First-principles data

We ran HSE06@PBE on Ga$_2$AlAs$_3$(010) surface (#36) (10.4 Å film) and found that its calculated band gap is 1.91 eV.

We ran PW91 on FeAl$_3$Co$_4$ (#229) and found that its density of states within about 0.4 eV of the Fermi level is 0.474 states/eV per atom, its spin polarisation near the Fermi level is 29.25 % and its largest spin moment on one atom is 2.671 μB.

We ran SevenNet-0 (machine-learned potential) on a neutral Zn vacancy in ZnO (P42/mnm) (under +3% of biaxial strain in the (001) plane, 32-atom cell, O-rich) and found that its defect formation energy is 2.22 eV.

When ordered Ge$_{0.5}$Si$_{0.5}$O$_2$(100) surface (#31) (8.4 Å film) is calculated with LDA (remark: doubtful: it includes the strain energy of another functional's geometry), the surface energy is 2.71 J/m².

We ran GGA-PBE on GaAl$_2$In$_2$ScN$_6$ (#8) and found that its static permittivity is 11.8.

When a neutral vacancy on the S sublattice (4-fold site) in CrCuS$_2$ (#160) (28-atom cell) is calculated with GGA-PBEsol, the mean outward shift of the defect site's first shell of neighbours is -0.038 Å and the largest shift of a host atom is 0.141 Å.

We ran GGA-PBE on a neutral vacancy on the Se sublattice in CsSeO$_4$ (#141) (24-atom cell, from the pure elements) (remark: doubtful: it includes the strain energy of another functional's geometry) and found that its defect formation energy is -1.32 eV.

When the (11-20) surface of WC-type NbN (P-6m2) (8.8 Å film) is calculated with GGA-PBEsol, the work function is 4.16 eV. Experimentally, NbN (phase not stated) has a work function of 3.92 eV.

When K4ZnCd3O6 (P1) is calculated with GGA-PBEsol, the energy of formation is -1.23 eV per atom.

We ran GGA-PBE on HfN (#71) and found that its density of states within about 0.4 eV of the Fermi level is 0.295 states/eV per atom.

When ZnSn$_3$O$_4$ (#25) is calculated with r2SCAN+D3(BJ), the hole mass (harmonic mean over directions) is 0.531 m_e.

When a neutral vacancy on the As sublattice in ordered GaAs$_{0.25}$Sb$_{0.75}$ (#160) (32-atom cell) is calculated with GGA-PBEsol (remark: doubtful), the density of states within about 0.4 eV of the Fermi level is 0.161 states/eV per atom.